transition-state theory on r2SCAN+rVV10 predicts that the reaction Hf-N-H* + Ti(NMe2)4 → Hf-N-Ti(NMe2)3* + HNMe2 (next cycle's ligand exchange; following N-H* + HfCl4 → N-HfCl3* + HCl and then N-HfCl3* + NH3 → N-HfCl2(NH2)* + HCl and then N-HfCl2(NH2)* + NH3 → N-HfCl(NH2)2* + HCl and then N-HfCl(NH2)2* + NH3 → N-Hf(NH2)3* + HCl; the grafted Hf is bonded to one N and two NH2 of the surface) on β-Si₃N₄(0001) surface with 6.0 NH₂/nm² and 6.0 NH/nm² (A = 1.50 nm² per surface cell) (remark: this method missed its lab check on barriers) has a common logarithm of the rate constant in s⁻¹ for the adsorbed reactant to cross the barrier at 100 °C of 3.5, a common logarithm of the rate constant in s⁻¹ for the adsorbed reactant to cross the barrier at 200 °C of 5.2, a common logarithm of the rate constant in s⁻¹ for the adsorbed reactant to cross the barrier at 300 °C of 6.3 and a common logarithm of the rate constant in s⁻¹ for the adsorbed reactant to cross the barrier at 400 °C of 7.1.

transition-state theory on r2SCAN+rVV10 gives the reaction AsH3(g) → AsH2* + H* (dissociative adsorption) at the two atoms of one dimer (bare Ge and bare Ge) on clean Si(001)-2×1, with its top three layers of Ge (2.36 nm² cell) (remark: this method missed its lab check on barriers) a common logarithm of the rate constant in s⁻¹ for the adsorbed reactant to cross the barrier at 800 °C of 9.1 and a common logarithm of the rate constant in s⁻¹ for the adsorbed reactant to cross the barrier at 1000 °C of 9.6.